Calculated properties

r²SCAN gives the (10-10) surface of D024 ZrPt3 (P63/mmc) (ending in ZrPt over 4 Pt and, on the other side, ending in 2 Pt over Zr2Pt2) an average surface energy of the two slab faces of 2.12 J/m2 and a mean direction-averaged surface stress (tensile positive) of 3.3 N/m.
r²SCAN gives a dilute Co solute in Sr2Cu2O5 (Pbam) (remark: it replaces Cu) an enthalpy of dissolution per solute atom at saturation of -0.24 eV, a ΔV of 1.8 Å³ per solute atom and a solute magnetic moment of 2.3 μ_B.
r²SCAN+U predicts that a neutral Mo vacancy in Sc3MoO7 (C2221) (Mo-rich) (remark: Another defect let the crystal relax to a form that is 12 meV per atom lower, so the crystal is unstable at 0 K) has an energy of formation of 4.9 eV.
r²SCAN+U gives a chemically disordered alloy of Ti0.75V0.25O2 (Pnma, no. 62) a mixing energy of 2.8 meV per atom, a regular-solution interaction parameter of 0.045 eV per shared site, a net spin moment m_s of 0.08 μB/atom, a density of 3.96 g/cm^3 and an excess volume relative to Vegard's law of 0.4 %.
r²SCAN with HSE06 band edges predicts that germanium on the boron site in rhombohedral silver orthoborate (Ag3BO3) (R-3c, no. 167) (in equilibrium with the competing phases the host would decompose into) has a ΔE_f(q = +1) with the Fermi energy at the VBM of 1.59 eV, a ΔE_f(q = 0) with the Fermi energy at the VBM of 2.64 eV and a ΔE_f(q = -1) with the Fermi energy at the VBM of 4.27 eV.
r²SCAN+rVV10 predicts that a chemically disordered alloy of CuAl0.5In0.5Te2 (I-42d, no. 122) has a formation energy per atom of -0.4 eV per atom.
r²SCAN with HSE06 band edges gives europium on the zirconium site in monoclinic Zr5Ti7O24 (Pc, no. 7) (2a position with (x, y, z) = (0.78, 0.25, 0.72)) (remark: further charges may be stable) a no. of unpaired electrons for defect charge +2 of 3, a no. of unpaired electrons for defect charge +1 of 4, a no. of unpaired electrons for defect charge 0 of 5, a no. of unpaired electrons for defect charge -1 of 6 and a no. of unpaired electrons for defect charge -2 of 7.
r²SCAN with HSE06 band edges gives carbon on the oxygen site in orthorhombic barium dititanate (BaTi2O5) (Pnma, no. 62) (Wyckoff 4c, x = 0.33, y = 0.25, z = 0.07, in the chemical potential limit that most favors the defect) (remark: further charges may be stable) a ΔE_f(q = -2) with the Fermi energy at the VBM of 10.41 eV.
r²SCAN+rVV10 predicts that the (100) surface plane of monoclinic lanthanum diselenide (LaSe2) (P21/c, no. 14) (top layer Se, then La) has an outward displacement of the outermost Se atoms relative to the slab centre of 0.07 Å.
r²SCAN with HSE06 band edges gives a strontium-site vacancy in rhombohedral Sr2Zr7O16 (R-3, no. 148) (remark: further charges may be stable) an emission FWHM at room temperature for electron capture in charge state +1 of 0.83 eV.
r²SCAN predicts that the (001) surface plane of tetragonal YbPd2Si2 (I4/mmm, no. 139) (top layer Si, then 2 Pd) has a workfunction of 4.6 eV.
r²SCAN+U predicts that the (100) surface plane of orthorhombic CaTi2O4 (Cmcm, no. 63) (top layer CaTi2O4, then CaTi2O4) has a site-projected magnetic moment of the outermost Ti atoms of 0.54 μ_B.
r²SCAN predicts that the (110) surface plane of cubic hafnium tungstate (top layer O (out of Hf2W2O5), then O, W, O, O, 2 O, O, Hf2W2O4 (out of Hf2W2O5) and O) has an outward displacement of the outermost O atoms relative to the slab centre of -0.49 Å.
r²SCAN+rVV10 gives the (201) surface plane of orthorhombic Ba3LaTe4 (Cmmm, no. 65) (top layer Te, then Ba3LaTe2) a half the trace of the surface stress tensor (tensile positive) of 0.6 N/m.
HSE06 gives the complex formed by tungsten on the hafnium site and sulfur on the oxygen site in m-hafnia (remark: a level of S_O–W_Hf may be missing) a pair binding energy for E_F = E_v + E_g/2 (energy released on pairing) of 0.43 eV and a pair binding energy for neutral defects (energy released on pairing) of 0.65 eV.
r²SCAN predicts that the (110) surface plane of monoclinic Sm2SCl4 (C2/c, no. 15) (top layer Cl, then SmCl2, from the bulk band edges) (remark: 4f levels left out) has an ionization energy of 6.7 eV.